Calculated properties

## ScZn$_2$Si [P4/mmm, no. 123]
DFT-r2SCAN results
volumetric mass density: 5.398 g/cc
average nearest-neighbor distance ⟨d$_{NN}$⟩: 2.758 Å
cell parameter a: 3.900 Å
c-axis length: 4.121 Å
mean Si-site bond distance (CN = 12): 2.811 Å

## Bi$_2$Te$_3$ [P2$_1$/m, no. 11]
DFT-r2SCAN results
volumetric mass density: 7.043 g/cc
average nearest-neighbor distance ⟨d$_{NN}$⟩: 3.045 Å
cell parameter a: 7.745 Å
cell parameter along the b axis: 4.405 Å
c-axis length: 11.07 Å
β angle of the conventional unit cell: 90.09 deg
observed: Bi2Te3 (R-3m): density = 7.7 g/cm³ (300 K)

## Be$_2$Pb$_2$P$_3$Sb [C2, no. 5]
DFT-r2SCAN results
volumetric mass density: 5.893 g/cc
average nearest-neighbor distance ⟨d$_{NN}$⟩: 2.335 Å
cell parameter a: 12.62 Å
cell parameter along the b axis: 5.681 Å
c-axis length: 5.652 Å
β angle of the conventional unit cell: 115.8 deg

## BaTi$_2$O$_5$ [Pmmn, no. 59]
DFT-PBEsol results
volumetric mass density: 4.391 g/cc
average nearest-neighbor distance ⟨d$_{NN}$⟩: 1.919 Å
cell parameter a: 3.795 Å
cell parameter along the b axis: 11.37 Å
c-axis length: 5.490 Å
mean Ba-site bond distance (CN = 8): 2.737 Å
observed: BaTi2O5 (monoclinic, C2): density = 5.2 g/cm³ (single crystal)

## Ba2SrCaC4O12 [Pm]
DFT-HSE06 results
volumetric mass density: 3.766 g/cc
average nearest-neighbor distance ⟨d$_{NN}$⟩: 1.534 Å
cell parameter a: 6.660 Å
cell parameter along the b axis: 5.273 Å
c-axis length: 8.340 Å
β angle of the conventional unit cell: 104.8 deg

## HfNb$_2$Mo$_3$ [Cmmm, no. 65]
DFT-r2SCAN results
volumetric mass density: 10.52 g/cc
average nearest-neighbor distance ⟨d$_{NN}$⟩: 2.743 Å
cell parameter a: 3.252 Å
cell parameter along the b axis: 4.717 Å
c-axis length: 13.42 Å
mean Hf-site bond distance (CN = 8): 2.848 Å

## RbBa2SbO [P4/mmm]
DFT-r2SCAN results
volumetric mass density: 5.155 g/cc
average nearest-neighbor distance ⟨d$_{NN}$⟩: 2.941 Å
cell parameter a: 5.432 Å
c-axis length: 5.435 Å
mean Rb-site bond distance (CN = 2): 2.718 Å

## GeAs4STe6 [P-3m1]
r²SCAN+rVV10 results
volumetric mass density: 6.048 g/cc
average nearest-neighbor distance ⟨d$_{NN}$⟩: 2.824 Å
cell parameter a: 4.013 Å
c-axis length: 23.04 Å
mean As-site bond distance (CN = 6): 2.842 Å

## Zr3Se4Te2 [P-3m1]
r²SCAN+D3(BJ) results
volumetric mass density: 5.707 g/cc
average nearest-neighbor distance ⟨d$_{NN}$⟩: 2.735 Å
cell parameter a: 3.848 Å
c-axis length: 19.16 Å
mean Zr-site bond distance (CN = 6): 2.761 Å

## Ag$_3$PdAuSn [P1, no. 1]
DFT-r2SCAN results
volumetric mass density: 11.72 g/cc
average nearest-neighbor distance ⟨d$_{NN}$⟩: 2.867 Å
cell parameter a: 4.991 Å
cell parameter along the b axis: 5.029 Å
c-axis length: 5.579 Å
average distance from Ag to its 12 nearest neighbors: 2.921 Å

## AuAlTe$_2$ [R$\bar{3}$m, no. 166]
DFT-r2SCAN results
volumetric mass density: 6.702 g/cc
average nearest-neighbor distance ⟨d$_{NN}$⟩: 2.629 Å
cell parameter a: 4.117 Å
c-axis length: 24.26 Å
mean Te-site bond distance (CN = 4): 2.739 Å

## Cs$_2$Mg$_2$SnTe$_4$ [C2/m, no. 12]
DFT-r2SCAN results
volumetric mass density: 4.500 g/cc
average nearest-neighbor distance ⟨d$_{NN}$⟩: 3.067 Å
cell parameter a: 17.39 Å
cell parameter along the b axis: 4.682 Å
c-axis length: 9.021 Å
β angle of the conventional unit cell: 108.5 deg